Simulation summary

| Compound | Symmetry | Case | Method | DOS near EF (about ±0.4 eV) [states/eV per atom] |
|---|---|---|---|---|
| palladium selenide Pd5Se4 | P21/c, No. 14 | I_Se defect (site 1 of 2), on 1 of 16 sublattice sites | HISS | 0.318 |
| Sc-Zr-Pd compound Sc3ZrPd12 | P4/mmm, No. 123 | V_Pd^× defect (site 4 of 5), 32-atom simulation cell | r2SCAN+SOC | 0.451 |
| BaPd2Al5 | Immm | neutral Ba vacancy, 32-atom cell | r²SCAN | 0.359 |
| Sc-Ru-Ga compound Sc5Ru4Ga | P4/mmm, No. 123 | V_Sc^× defect (site 3 of 3), 40-atom simulation cell | OFR2 | 0.766 |